Computed values

## Hf<sub>2</sub>Pt<sub>2</sub>SeS<sub>3</sub>Te<sub>4</sub>, 2D sheet
PET-OMAD-S (machine-learned potential) results
E<sub>f</sub>: -0.71 eV per atom

## CdHgSeTe in R3m, (11-20) surface, 6.7 Å film
HSE06 results
theoretical VBM–CBM gap: 1.68 eV

## SnSiO<sub>4</sub>(110) surface in No. 20, 15.3 Å slab
HSE06@PBE results
theoretical direct band gap: 4.575 eV

## ilmenite-type lithium tantalate(0001) surface in No. 148, 14.5 Å slab
PBE results
average distance from each atom to its closest neighbor: 1.953 angstrom
film thickness measured between the outermost atomic centers: 12.68 angstrom
min. internuclear distance: 1.915 angstrom

## barium disilicide(11-20) surface in No. 191, 4.1 Å slab
LDA results
surface formation energy: 0.75 J/m2

## PbSiAsSb in No. 160, 2D sheet, layer number N = 1
HSE06@PBE results
remark: doubtful
ionization potential (IP): 5.04 eV

## CoNiSi<sub>4</sub> in No. 123, neutral Co vacancy, biaxial ε<sub>∥</sub> = -2% on (001), 24 atoms/cell
PBEsol results
mean outward relaxation of the nearest neighbours around the defect: -0.051 angstrom
largest displacement magnitude among host-lattice atoms: 0.051 angstrom

## NbSbO<sub>5</sub> in No. 36
PBEsol results
remark: doubtful
hole conductivity effective mass (directional harmonic mean): 3.090 m_e

## Pb<sub>2</sub>SSe(11-20) surface in No. 166, 8.5 Å slab
HSE06@PBE results
electron affinity χ: 3.27 eV

## TiCuAl<sub>4</sub> in No. 139
r2SCAN+rVV10 results
remark: doubtful
N(E) within ~0.4 eV of E<sub>F</sub>: 0.688 states/eV per atom

## In<sub>2</sub>AlGaO<sub>6</sub> in No. 146
r2SCAN results
remark: doubtful
hole conductivity effective mass (directional harmonic mean): 1.839 m_e

## PtPdNi<sub>2</sub>Si<sub>3</sub>Ge in No. 6
BLYP results
E<sub>f</sub>: -0.32 eV per atom

## InGaPSb(11-20) surface in No. 160, 8.6 Å slab
PBE results
ionization potential (IP): 4.80 eV

## Hf<sub>2</sub>VSe<sub>6</sub>, 2D sheet
LDA results
N(E) within ~0.4 eV of E<sub>F</sub>: 0.446 states/eV per atom
spin polarization near the Fermi level: 72.60 %
largest single-site spin moment (m<sub>max</sub>): 1.211 Bohr magnetons

## Hf<sub>2</sub>Te<sub>3</sub>Se in No. 156
PBE results
remark: doubtful: it includes the strain energy of another functional's geometry
mixing energy relative to HfSe<sub>2</sub> and HfTe<sub>2</sub> in the P-3m1 structure: 2.846 meV atom⁻¹

## CdInAlO<sub>4</sub>(11-20) surface in No. 160, 5.0 Å slab
PBEsol results
average distance from each atom to its closest neighbor: 1.942 angstrom
film thickness measured between the outermost atomic centers: 3.867 angstrom
min. internuclear distance: 1.768 angstrom

## rock-salt zirconium mononitride, neutral N vacancy, 32-atom supercell, Zr-rich conditions
rev-vdW-DF2 results
remark: doubtful: it includes the strain energy of another functional's geometry
E<sub>form</sub>: -0.26 eV

## La2O3 in C2/m, neutral O vacancy (4-fold site), under -2.4% of biaxial strain in the (10-10) plane, 30-atom cell
LDA results
mean outward relaxation of the nearest neighbours around the defect: 0.064 angstrom
largest displacement magnitude among host-lattice atoms: 0.105 angstrom

## RhPt in No. 123
revPBE results
N(E) within ~0.2 eV of E<sub>F</sub>: 1.745 states/eV per atom

## beta-nickel diarsenide, substitutional Co impurity at the Ni site, substitution level 1/8
r2SCAN results
cell length b: 5.772 angstrom
⟨d<sub>NN</sub>⟩ (dopant site, 6-fold coordination): 2.339 angstrom
volume change per atom: -0.564 %

## SnGeSSe in No. 6
optB86b-vdW results
hole conductivity effective mass (directional harmonic mean): 0.669 m_e

## SiO2 in I-4m2, Bi substituting for Si (site 2 of 2), 10% Bi
AM05 results
total magnetization of the cell: 1 Bohr magnetons
largest single-site spin moment (m<sub>max</sub>): 0.297 Bohr magnetons

## W<sub>2</sub>SSe<sub>3</sub> in No. 31, 2D sheet, thickness of 2 layers
PBE+D3(BJ) results
cleaving energy: 0.60 J/m2

## rock-salt hafnium monocarbide(001) surface in No. 225, 13.9 Å slab
PW91 results
N(E) within ~0.2 eV of E<sub>F</sub>: 0.129 states/eV per atom

## Mg<sub>2</sub>Cd<sub>4</sub>Zn<sub>4</sub>TeS<sub>9</sub> in No. 160, long dopant–dopant distance
vdW-DF-C09 results
remark: doubtful: it includes the strain energy of another functional's geometry
energy of the pair relative to the two isolated defects: -0.463 eV

## Sb<sub>4</sub>S<sub>3</sub>Se<sub>3</sub> in No. 31
r2SCAN+D3(BJ) results
hole conductivity effective mass (directional harmonic mean): 0.972 m_e

## antifluorite dipotassium sulfide(111) surface, 16.6 Å slab
HSE06@PBE results
electron affinity χ: 0.89 eV

## ZrWSi in No. 189
LDA results
remark: doubtful
N(E) within ~0.4 eV of E<sub>F</sub>: 0.829 states/eV per atom

## Ba<sub>4</sub>HfZrPb<sub>2</sub>O<sub>12</sub> in No. 139
SevenNet-l3i5 (machine-learned potential) results
remark: doubtful: the cell and its end members may not have kept one structure
mixing energy relative to Ba<sub>2</sub>ZrPbO<sub>6</sub> and Ba<sub>2</sub>HfPbO<sub>6</sub> in the P4/mmm structure: -0.684 meV atom⁻¹

## wurtzite aluminum arsenide, substitutional S impurity at the As site, substitution level 1/18
SCAN results
theoretical largest energy gap near the Fermi level: 1.814 eV
theoretical energy gap between occupied and unoccupied states: 0.000 eV
experiment: undoped AlAs (F-43m): band gap 2.16 eV (298 K)

## YTaSe2S4 in Pm
LDA results
N(E) within ~0.4 eV of E<sub>F</sub>: 0.218 states/eV per atom

## GeSi<sub>7</sub> in No. 215, substitutional Ga impurity at the Ge site, 25% Ga doping
GFN1-xTB (tight binding) results
theoretical energy gap between occupied and unoccupied states: 0.000 eV